When Si diffusion along the Σ13 (31-40)[0001] symmetric tilt grain boundary in hcp Ru is calculated with DFT (PBEsol) (remark: the same calculation in r2SCAN missed its lab check), the segregation energy referenced to the solute's lowest-energy site in bulk Ru (negative values favor segregation) is -1.47 eV.